Simulation summary

Compound; Space group; Case; Theory; Remark; Result
Ga2Pd9Ta; P4/mmm; -; v2-sregTM; -; density of states within about 0.4 eV of the Fermi energy 0.476 states/eV per atom
YZn2Ga2; Fmmm; -; PBEsol; -; density of states within about 0.4 eV of the Fermi energy 0.258 states/eV per atom
Al4Co5Mn; P4/mmm; neutral carbon interstitial (C_i), 40-atom cell; r²SCAN; doubtful; "density of states within about 0.4 eV of the Fermi energy 0.324 states/eV per atom; spin polarization around the Fermi energy 32.63 %; total magnetization of the cell 20.14 μB; largest on-site spin moment 3.461 μB"
LaPt3Al2; Cmcm; -; r2SCAN+SOC; -; density of states within about 0.4 eV of the Fermi energy 0.445 states/eV per atom
Al3Au2Y; P6/mmm; neutral aluminum-site vacancy (VAl), 54-atom cell; PBEsol; -; density of states within about 0.4 eV of the Fermi energy 0.307 states/eV per atom
ordered MgHf0.5Zr0.5Rh2; P4/mmm; -; HSE06; -; density of states within about 0.4 eV of the Fermi energy 0.193 states/eV per atom
Ir2Si; Pnma; manganese substitutional on silicon (MnSi), 1 in 8; PBEsol; -; "density of states within about 0.4 eV of the Fermi energy 0.538 states/eV per atom; spin polarization around the Fermi energy 10.80 %; total magnetization of the cell 2.836 μB; largest on-site spin moment 2.679 μB"
SnGe2Si2C; Cm; -; N12; -; density of states within about 0.4 eV of the Fermi energy 0.170 states/eV per atom
TiCu2Al; Fm-3m; Na substituting for Cu, 1 in 16; r²SCAN; -; density of states within about 0.4 eV of the Fermi energy 0.428 states/eV per atom
MgAl2; Fddd; Ge substituting for Al (next to 8 Al and 4 Mg), 1 in 16; PBEsol; -; density of states within about 0.4 eV of the Fermi energy 0.421 states/eV per atom
Zn6La2Ge3; P-62m; -; r²SCAN; -; density of states within about 0.4 eV of the Fermi energy 0.151 states/eV per atom
La4As3Se; P2/c; neutral selenium-site vacancy (VSe), 32-atom cell; SOGGA; -; density of states within about 0.4 eV of the Fermi energy 0.391 states/eV per atom